PET-MAD-S 1.6 (machine-learned potential) run on fcc Ir in Fm-3m, (311) surface, 3.5 Å film finished: surface energy σ = 2.9 J m-2
r2SCAN+D4 run on ordered In0.6Ga0.4P0.4Sb0.6 in R3m, No. 160, (11-20) face, 4.3 Å thick layer finished: surface energy σ = 0.4 J m-2
HISS run on Pt2Pd2Ni5 in C2/m, (100) surface, 5.2 Å film (remark: doubtful: it includes the strain energy of another functional's geometry) finished: surface energy σ = 1.6 J m-2
PET-OMAD-S (machine-learned potential) run on Y4N3 in I4/mmm, No. 139, (100) face, 12.2 Å thick layer finished: surface energy σ = 0.9 J m-2
SevenNet-0 (machine-learned potential) run on TaPtNiCu in I-4m2, No. 119, (100) face, 3.8 Å thick layer finished: surface energy σ = 1.8 J m-2
DFT (PBEsol) run on Ge5Si4C in R3m, No. 160, (11-20) face, 5.7 Å thick layer finished: surface energy σ = 0.8 J m-2
DFT (PBEsol) run on Pt8In in I4/mmm, No. 139, (001) face, 3.9 Å thick layer finished: surface energy σ = 2.1 J m-2
DFT (PBEsol) run on CaPd3Au2 in R-3m, No. 166, (0001) face, 7.0 Å thick layer finished: surface energy σ = 1.2 J m-2
PET-OMAD-S (machine-learned potential) run on SrCuBi in P-6m2, (11-20) surface, 9.1 Å film finished: surface energy σ = 0.7 J m-2
r2SCAN meta-GGA run on BeZn2SeTe2 in P3m1, (11-20) surface, 4.1 Å film finished: surface energy σ = 0.3 J m-2
rev-vdW-DF2 run on BaPtGa in P4/nmm, No. 129, (100) face, 6.9 Å thick layer (remark: doubtful: it includes the strain energy of another functional's geometry) finished: surface energy σ = 0.7 J m-2
DFT (PBEsol) run on GaAl4AsSb4 in Imm2, (100) surface, 8.6 Å film finished: surface energy σ = 0.6 J m-2
DFT-LDA run on YScSb in P4/nmm, No. 129, (100) face, 6.4 Å thick layer (remark: doubtful: it includes the strain energy of another functional's geometry) finished: surface energy σ = 1.4 J m-2
MACE-MPA-0 (machine-learned potential) run on YbAgBi in P63mc, No. 186, (10-10) face, 8.3 Å thick layer finished: surface energy σ = 0.8 J m-2
PET-OMat-S (machine-learned potential) run on η-Mn3N2 in I4/mmm, (101) surface, 5.4 Å film (remark: not the ground state) finished: surface energy σ = 1.5 J m-2
r2SCAN meta-GGA run on Mg2Au3Cu in Cmmm, (010) surface, 13.4 Å film finished: surface energy σ = 1.0 J m-2